* YNiBi (#62): the RPA on formation and cohesion (on r2SCAN's orbitals) cohesive energy by the RPA 4.35 eV per atom, formation energy by the RPA -0.67 eV per atom
* TaRu3 (#221): the RPA on formation and cohesion (on r2SCAN's orbitals) cohesive energy by the RPA 7.15 eV per atom, formation energy by the RPA -0.20 eV per atom
* YCoGe2 (#63): the RPA on formation and cohesion (on r2SCAN's orbitals) cohesive energy by the RPA 4.70 eV per atom
* CuNiF7 (#74): the RPA on formation and cohesion (on r2SCAN's orbitals) cohesive energy by the RPA 2.68 eV per atom, formation energy by the RPA -1.28 eV per atom